Computed values

HSE predicts that an O vacancy with added H near the interface of amorphous ZrO2 on amorphous Al2O3 (5.2 Å into the amorphous Al2O3 from interface 1) (remark: one site in one model) has a net spin moment of the cell at charge 0 of 1 μ_B, a H–Al bond length, the shortest bond of the H atom, in charge state 0 of 1.622 Å, an atomic charge of H in the intrinsic atomic orbital basis, charge state 0 of -0.21 e and a max. Hirshfeld spin per atom (Al, q = 0) of 0.34 μ_B.
HSE predicts that oxygen vacancy near the interface of germanium (110) with GeO₂ (3.3 Å into the amorphous GeO2 from interface 1, at a site bonded to 2 Ge) (remark: one site in one model) has a net spin moment of the cell at charge 0 of 0.00 μ_B and a minimum Ge–Ge distance across the vacancy (q = 0) of 2.39 Å.
HSE gives a C vacancy near the interface of SiO₂ on the polar faces of 4H-SiC (model 3) (5.8 Å into the 4H-SiC from interface 2, the C face, (000-1), of 4H-SiC against SiO2, at a site bonded to 4 Si) (remark: one site in one model) a net spin moment of the cell at charge +1 of 1 μ_B, a minimum Si–Si distance across the vacancy (q = +1) of 2.85 Å and a max. Hirshfeld spin per atom (Si, q = +1) of 0.18 μ_B.
HSE predicts that an O vacancy with added H near the interface of SiO2 on Si0.5Ge0.5(001) strained to Si (0.3 Å into the Si0.5Ge0.5 from interface 1) (remark: one site in one model) has a net spin moment of the cell at charge +1 of 0.00 μ_B, a H–Si bond length, the shortest bond of the H atom, in charge state +1 of 1.672 Å and an atomic charge of H in the intrinsic atomic orbital basis, charge state +1 of -0.16 e.
HSE predicts that In on Al's site near the interface of Al2O3 on As-terminated In0.5Ga0.5As(001) (0.4 Å into the amorphous Al2O3 from interface 1, the upper As-terminated (001) face of In0.5Ga0.5As against Al2O3, at a site bonded to 4 O) (remark: one site in one model) has a net spin moment of the cell at charge -1 of 1 μ_B, an In–O bond length, the shortest bond of the In atom, in charge state -1 of 2.080 Å, an atomic charge of In in the intrinsic atomic orbital basis, charge state -1 of 0.71 e and a max. Hirshfeld spin per atom (In, q = -1) of 0.34 μ_B.
HSE06+D3(BJ) gives S on O's site near the interface of amorphous HfO2 on monolayer MoS2 (1.2 Å into the amorphous HfO2 from interface 1, at a site bonded to 3 Hf) (remark: one site in one model) a net spin moment of the cell at charge +4 of 0.00 μ_B, a S–O bond length, the shortest bond of the S atom, in charge state +4 of 1.571 Å and an atomic charge of S in the intrinsic atomic orbital basis, charge state +4 of 0.87 e.
HSE gives a Ga vacancy near the interface of HfO2 on GaN(0001) (4.2 Å into the GaN from interface 2, the N face, (000-1), of GaN against HfO2, at a site bonded to 4 N) (remark: one site in one model) a net spin moment of the cell at charge -1 of 2 μ_B, a minimum N–N distance across the vacancy (q = -1) of 3.38 Å and a max. Hirshfeld spin per atom (N, q = -1) of 0.76 μ_B.
HSE06+D3(BJ) predicts that interstitial H near the interface of amorphous Al2O3 on monolayer MoS2 (0.1 Å into the monolayer MoS2 from interface 2, bonded to 1 O at charge +1, bonded to 1 Al at charge -1) (remark: one site in one model; its depth differs with its charge) has a net spin moment of the cell at charge +1 of 0.00 μ_B, a H–O bond length, the shortest bond of the H atom, in charge state +1 of 0.958 Å and an atomic charge of H in the intrinsic atomic orbital basis, charge state +1 of 0.42 e.
rev-vdW-DF2 on r2SCAN+rVV10 geometries gives one oxygen atom on suspended monolayer 1H-MoS₂ with a single top-side sulfur vacancy (at the transition state for passing through) (remark: bonds of the sheet break open; the guest pulls one of the sheet's atoms from its place) a net magnetic moment of 2 μ_B.
HSE predicts that substitutional N on an O site near the amorphous SiO₂/amorphous InGaZnO₄ interface (1.3 Å into the amorphous InGaZnO4 from interface 1, at a site bonded to 1 Ga + 2 In) (remark: one site in one model) has a net spin moment of the cell at charge +3 of 2 μ_B, a N–O bond length, the shortest bond of the N atom, in charge state +3 of 1.283 Å, an atomic charge of N in the intrinsic atomic orbital basis, charge state +3 of 0.00 e and a max. Hirshfeld spin per atom (N, q = +3) of 1.38 μ_B.
HSE06-D3(BJ) on r2SCAN+rVV10 geometries gives one NO molecule on free-standing monolayer H-phase MoS₂ with a seven-atom vacancy of one Mo and its six S neighbours (in its physisorption well) (remark: the molecule can also react with the sheet) a net magnetic moment of 7 μ_B, a largest counter-aligned local moment, magnitude within its PAW sphere of 0.22 μ_B, a largest local magnetic moment (magnitude, within the PAW sphere) of 1.11 μ_B and a calculated band gap at Γ for a periodic sheet of 74 atoms of 0.68 eV.
HSE predicts that interstitially incorporated O close to where the Al₂O₃ film meets the 4H-SiC(0001) substrate (5.2 Å into the amorphous Al2O3 from interface 2, the C face, (000-1), of 4H-SiC against Al2O3, bonded to 2 Al at charge 0, bonded to 3 Al at charge -2) (remark: one site in one model; its depth differs with its charge) has a net spin moment of the cell at charge -2 of 0.00 μ_B, an O–Al bond length, the shortest bond of the O atom, in charge state -2 of 1.834 Å and an atomic charge of O in the intrinsic atomic orbital basis, charge state -2 of -0.90 e.
HSE gives an N vacancy near the interface of Si₃N₄ on polar GaN surfaces (2.2 Å into the amorphous Si3N4 from interface 2, the N face, (000-1), of GaN against Si3N4, at a site bonded to 3 Si) (remark: one site in one model; its rebonding leaves an atom further out short of a bond) a net spin moment of the cell at charge +3 of 0.00 μ_B and a minimum Si–Si distance across the vacancy (q = +3) of 2.53 Å.
HSE predicts that an O vacancy with added H near the interface of amorphous HfO2 on amorphous SiO2 (model 2) (0.3 Å into the amorphous HfO2 from interface 1) (remark: one site in one model) has a net spin moment of the cell at charge -1 of 0.00 μ_B, a H–Hf bond length, the shortest bond of the H atom, in charge state -1 of 2.083 Å and an atomic charge of H in the intrinsic atomic orbital basis, charge state -1 of -0.31 e.
HSE predicts that O_i near the interfaces of ZrO₂ with a SiO₂ interlayer on Si(001) (0.6 Å into the Si from interface 1, the upper (001) face of Si against SiO2, bonded to 2 Si at charge 0) (remark: one site in one model; the defect moves or rebonds away from this site) has a net spin moment of the cell at charge 0 of 0.00 μ_B, an O–Si bond length, the shortest bond of the O atom, in charge state 0 of 1.611 Å and an atomic charge of O in the intrinsic atomic orbital basis, charge state 0 of -0.91 e.
RPBE-D3(0) on r2SCAN+rVV10 geometries gives a single O₂ molecule on unsupported monolayer h-BN with a naphthalene-shaped ten-atom nanopore whose 8 edge atoms are singly H-passivated (the relaxed defect's two sides differ, and one is called the upper, at the transition state for passing through) (remark: the molecule can also react with the sheet) a net magnetic moment of 2 μ_B.
HSE predicts that Si on Ga's site with added H near the interface of Al2O3 on Al0.25Ga0.75N(0001) (3.4 Å into the Al0.25Ga0.75N from interface 1, the Ga face, (0001), of Al0.25Ga0.75N against Al2O3) (remark: one site in one model) has a net spin moment of the cell at charge 0 of 0.00 μ_B.
r2SCAN+rVV10 gives one H atom on free-standing monolayer h-BN with a Stone-Wales defect (the relaxed defect's two sides differ, and one is called the upper, at the transition state for passing through) (remark: the atom heals the defect) a net magnetic moment of 1 μ_B.
HSE gives Zr_Mo with adjacent adsorbed H in monolayer 2H-MoSe₂ without substrate (remark: the same atoms are lower as another defect; the spin is unsure; such sites, shapes and spins missed their lab check) a net spin magnetic moment (q = +1) of 2 μ_B.
HSE gives a near-interface O vacancy in a-SiO₂/β-Ga₂O₃(010) (1.5 Å into the amorphous SiO2 from interface 1, at a site bonded to 2 Si) (remark: one site in one model) a net spin moment of the cell at charge +1 of 1 μ_B, a minimum Si–Si distance across the vacancy (q = +1) of 4.10 Å and a max. Hirshfeld spin per atom (Si, q = +1) of 0.65 μ_B.
HSE predicts that Sn substituting for In, with F added, near the a-HfO₂/a-In₂O₃ interface (0.3 Å into the amorphous In2O3 from interface 1) (remark: one site in one model; its depth differs with its charge) has a net spin moment of the cell at charge 0 of 0.00 μ_B.
HSE gives a missing Si atom close to the Si₂N₂O/Si(001) heterointerface (3.5 Å into the Si from interface 2, at a site bonded to 4 Si) (remark: one site in one model; the carrier is trapped on other atoms nearby) a net spin moment of the cell at charge -1 of 1 μ_B, a minimum Si–Si distance across the vacancy (q = -1) of 2.44 Å and a max. Hirshfeld spin per atom (Si, q = -1) of 0.39 μ_B.
HSE predicts that interstitial O atom in the vicinity of the a-Al₂O₃/a-InGaZn₄O₇ interface (0.7 Å into the amorphous Al2O3 from interface 1, bonded to 1 Al + 3 Zn at charge +1, bonded to 1 Al + 1 Ga + 1 Zn at charge -2) (remark: one site in one model) has a net spin moment of the cell at charge -1 of 1 μ_B, an O–Al bond length, the shortest bond of the O atom, in charge state -1 of 1.786 Å, an atomic charge of O in the intrinsic atomic orbital basis, charge state -1 of -0.96 e and a max. Hirshfeld spin per atom (O, q = -1) of 0.46 μ_B.
rev-vdW-DF2 on r2SCAN+rVV10 geometries predicts that one C atom on free-standing graphene with a divacancy rebuilt as three pentagons and three heptagons (at the transition state for passing through) (remark: bonds of the sheet break open; changing places with one of the sheet's atoms may be far easier) has a net magnetic moment of 1 μ_B.